{"compound": "trigonal HfScN", "space_group": "P3m1", "system": "(10-13)-oriented surface", "method": "r²SCAN", "surface energy [J/m2]": 1.76}
{"compound": "LiSr2Ga7", "space_group": "P-4m2", "system": "(113) surface", "method": "r²SCAN", "surface energy [J/m2]": 0.83}
{"compound": "trigonal Mo3CsCl7", "space_group": "P-31c", "system": "(2-1-14)-oriented surface", "method": "r2SCAN+U+rVV10", "surface energy [J/m2]": 0.19}
{"compound": "monoclinic SnCdAu2", "space_group": "P21/m", "system": "(0 0 1)-oriented surface", "method": "r²SCAN", "remark": "perhaps lowered by a distortion", "surface energy [J/m2]": 0.62}
{"compound": "monoclinic Al2Ca3As4", "space_group": "C2/c", "system": "(0 0 1)-oriented surface", "method": "r²SCAN", "surface energy [J/m2]": 0.70}
{"compound": "RbSc3Te4", "space_group": "P63/mmc", "system": "(0001) surface", "method": "r²SCAN", "surface energy [J/m2]": 0.40}
{"compound": "triclinic Cd8CuSb15", "space_group": "P1", "system": "(1 0 1)-oriented surface", "method": "r2SCAN+rVV10", "remark": "perhaps lowered by a distortion", "surface energy [J/m2]": 0.51}
{"compound": "Fe3CrV4O16", "space_group": "C2", "system": "(001) surface", "method": "r2SCAN+U", "surface energy [J/m2]": 0.72}
{"compound": "monoclinic Zr24P8H", "space_group": "P2", "system": "(5 0 -1)-oriented surface", "method": "r2SCAN+rVV10", "surface energy [J/m2]": 2.14}
{"compound": "orthorhombic NiCo2Ge2", "space_group": "Pmma", "system": "(0 1 1)-oriented surface", "method": "r²SCAN", "surface energy [J/m2]": 1.67}
{"compound": "LiNi6Ga6", "space_group": "Immm", "system": "(101) surface, no spin", "method": "r²SCAN", "surface energy [J/m2]": 1.56}
{"compound": "pyrite-type iron diselenide", "system": "(1 0 0)-oriented surface, without spin polarization", "method": "r²SCAN", "surface energy [J/m2]": 0.93}